Computed values

r²SCAN+SOC run on monoclinic TiPt3Si3Ge in Pm, #6, neutral Si vacancy (V_Si) (next to 5 Pt, 2 Si and 1 Ti), 32 atoms per supercell finished: density of states within about 0.4 eV of the Fermi level = 0.407 states/eV per atom